Calculated properties

Al6PAs3Sb2 (P1)
functional: PBE
lattice constant a: 4.140 Å
lattice constant b: 8.297 Å
lattice constant c: 9.240 Å

SnZrS$_4$ (P$\bar{3}$m1), Se atom occupying a S lattice site (site 2 of 4), 1 out of 24
functional: PBE+D3(BJ)
lattice constant a: 3.656 Å
lattice constant c: 23.09 Å
mean distance from the doped site to its 3 nearest neighbours: 2.687 Å
change in volume per atom: 0.664 %

ordered Ge$_{0.125}$Si$_{0.875}$ (R3m), Ga atom occupying a Ge lattice site, 1 out of 4
functional: LDA
lattice constant a: 3.839 Å
lattice constant c: 37.77 Å
change in volume per atom: 0.044 %

HfTe$_2$ (P$\bar{3}$m1)
functional: PBE+D3(BJ)
lattice constant a: 3.882 Å
lattice constant c: 6.560 Å
density: 8.410 g/cm³
mean distance to the nearest neighbour: 2.870 Å
mean distance from Te to its 3 nearest neighbours: 2.870 Å
lab value: a = 3.95, c = 6.66 Å (hexagonal)

Si$_3$C (P$\bar{4}$m2)
functional: PBE
lattice constant a: 3.442 Å
lattice constant c: 5.023 Å

2H-WSe2 (P63/mmc), S substituting for Se, 1 in 16
functional: PBE+D3(BJ)
lattice constant a: 3.269 Å
lattice constant c: 12.75 Å
mean distance from the doped site to its 3 nearest neighbours: 2.412 Å
change in volume per atom: -0.705 %

Ga3AlN4 (P3m1), S substituting for N (site 3 of 4), 1 in 16
functional: PBE
lattice constant a: 3.243 Å
lattice constant c: 10.57 Å
mean distance from the doped site to its 4 nearest neighbours: 2.287 Å
change in volume per atom: 4.710 %

LiHg3 (P63/mmc), Cu substituting for Li, under +1.2% of biaxial strain in the (0001) plane, 1 in 6
functional: PBEsol
lattice constant a: 6.318 Å
lattice constant c: 4.648 Å
mean distance from the doped site to its 12 nearest neighbours: 3.034 Å
change in volume per atom: -1.328 %